DFT results

formula  space group  case  functional  remark  atomic spin population (Voronoi partitioning) [electrons]
diamond cubic Si  Fd-3m  As on Si's site next to interstitial F, charge +1, spin 1/2, about Cs symmetry, nucleus: Si with 1 F at 1.84 Å, 2 Si at 2.32 Å and 1 As at 2.40 Å, with the most spin  PBEsol on HSE06 geometries  this charge is never the stable one; probably depends on the cell's size  0.174